First-principles data

With hybrid DFT (HSE06), we obtain for monoclinic ordered LaAl0.25In0.75Se2 in Cm a density of 6.200 g/cm³, a mean distance to the nearest neighbour of 2.740 Å, a lattice constant a of 11.96 Å, a lattice constant b of 8.661 Å, a lattice constant c of 10.01 Å and a β of the conventional cell of 126.4 °.
Calculations on tetragonal Ti2VSi2 in P4/mbm with DFT (r2SCAN) yield a density of 4.658 g/cm³, a mean distance to the nearest neighbour of 2.454 Å, a lattice constant a of 6.449 Å, a lattice constant c of 3.477 Å and a mean distance from V to its 4 nearest neighbours of 2.532 Å.